Calculations on the recoil ejection of F from the surface of surface obtained by adding 3.1 HF units per nm² to clean Ge(100) with p(2×2) dimer buckling (outermost F atom with 1 F-Ge bond to the surface, recoil along the outward surface normal, 1.28 nm² cell, 0 K) with r2SCAN molecular dynamics (remark: not checked against measurements) yield an outward kinetic energy of the emitted fluorine atom far from the surface, estimated for a recoil of 5.242 eV of 0.13 eV and an outward kinetic energy of the emitted fluorine atom far from the surface, estimated for a recoil of 7.054 eV of 2.06 eV.